First-principles data

Calculations on MgCdSnGeO₆ [R3] with PBEsol yield a conduction-band effective mass of 0.23 m_e.
With PW91+SOC, we obtain for MgGeN₂ [P3m1] (remark: doubtful: the gap is so narrow that the bands may be inverted) a conduction-band effective mass of 0.12 m_e.
Calculations on KAuTe₅ [Ibam] with PBEsol yield a conduction-band effective mass of 0.34 m_e.
With r2SCAN, we obtain for MoO₂Br₂ [Cc] (shear strain of +4.5% between the [001] and [010] directions) a conduction-band effective mass of 0.98 m_e.
With PBEsol, we obtain for CuCoOSe [R3m] a conduction-band effective mass of 0.47 m_e.
Calculations on CdZn3S2Se2 [P3m1] (-2.4% biaxial strain in the (0001) plane) with LDA yield a conduction-band effective mass of 0.08 m_e.
With GFN1-xTB (tight binding), we obtain for SnSi₄Ge₅ [I-4] (uniaxial strain ε = +0.5% along [001]) (remark: doubtful) a conduction-band effective mass of 0.30 m_e.
With PBE, we obtain for HfSi₃O₈ [P2] ((001) biaxial strain, ε = -0.75%) a conduction-band effective mass of 0.90 m_e.
Calculations on BaNa₂S₂ [P-3m1] with LDA yield a conduction-band effective mass of 0.28 m_e.
Calculations on HgMg₃S₂Se₂ [Pmm2] with LDA yield a conduction-band effective mass of 0.17 m_e.
Calculations on HfSnS4 [P3m1] (+1.5% shear strain between [1-100] and [11-20]) with LDA (remark: doubtful) yield a conduction-band effective mass of 0.48 m_e.
Calculations on PbZrO₂Se [P4/mmm] (at a pressure of 15 GPa) with LDA yield a conduction-band effective mass of 0.13 m_e.
Calculations on alpha-PbO2-type SnO2 [Pbcn] with PBE yield a conduction-band effective mass of 0.13 m_e. Experiment gives SnO2 (P42/mnm) an electron mass of 0.3 m_e (density-of-states).
With PBE, we obtain for Cs₂Au₂I₃Cl₃ [Fmm2] (uniaxial strain ε = -3.6% along [001]) a conduction-band effective mass of 0.21 m_e.
With PBE, we obtain for Pb₂ScTaS₆ [C2/m] (+1% uniaxial deformation along [100], cell otherwise fixed) (remark: doubtful) a conduction-band effective mass of 0.45 m_e.
With GFN1-xTB (tight binding), we obtain for SnC2Si9 [P3] (-2% biaxial strain in the (0001) plane) a conduction-band effective mass of 0.53 m_e.
Calculations on Ge₂SiN₄ [Cc] (at a pressure of 16 GPa) with PBE+D3(BJ) yield a conduction-band effective mass of 0.39 m_e.
With rev-vdW-DF2, we obtain for ScGe₂SbTe₅ [P3m1] a conduction-band effective mass of 0.25 m_e.
With PBEsol, we obtain for alpha-Ge₃N₄ a conduction-band effective mass of 0.26 m_e.
Calculations on PbCl₂ [P4₂/mnm] (same cell size and shape as CaCl₂) with GLLB-SC yield a conduction-band effective mass of 0.60 m_e.
With PBEsol, we obtain for Pb2ZrHfO6 [P4/mmm] (remark: doubtful) a conduction-band effective mass of 0.27 m_e.
With LDA, we obtain for CsPb₂Br₅ [I4/mcm] a conduction-band effective mass of 0.44 m_e.
With PBEsol, we obtain for CsAgMgSe₂ [P-4m2] a conduction-band effective mass of 0.12 m_e.
With PBEsol, we obtain for LaLuTa₂O₈ [C2] ((100) biaxial strain, ε = -1.2%) a conduction-band effective mass of 1.42 m_e.